At the HSE06 ΔSCF on r²SCAN+rVV10 geometries level, a C atom (in C12H14Hf; bonded to 3 H and C; one of 2 alike) of the adsorbed product of the step O-Hf(MeCp)2(OMe)* + H → O-Hf(MeCp)2* + MeOH (earlier: Hf(MeCp)2Me(OMe) binds at O-H and loses Me as CH4) on α-cristobalite SiO2(101) with 4.9 single silanols per nm² (coverage 0.61 per nm²) (remark: not checked against measurements; the product may have lower forms) shows a core-level C 1s binding-energy shift (relative to C bonded to 3 H and C in gaseous Hf(MeCp)2Me(OMe)) of -0.24 eV.